Computed values

| Formula | Case | Theory | Remark | Cu 2p3/2 binding energy (referenced to the Fermi level, calibrated to one measured line) [eV] | XPS chemical shift of Cu 2p3/2 from the substrate component [eV] |
|---|---|---|---|---|---|
| bare Cu(100) surface | surface Cu atom (bonded to 8 Cu, and to Si of the adsorbate; level with the adsorbate-free surface's top heavy atom) beside reacted SiH2Cl2 (split into ClH2Si (on Cu) and Cl (on Cu)), areal coverage of 0.99 per square nanometer | RPBE ΔSCF on r2SCAN+rVV10 geometries | its lab check passed, but had no case like this; other products may be lower | 933.07 | 0.26 |